TiN on SiGe(001) / r2SCAN / γ_int: 1.70 J/m2
V3Pt on InP(110) / r2SCAN / γ_int: 0.88 J/m2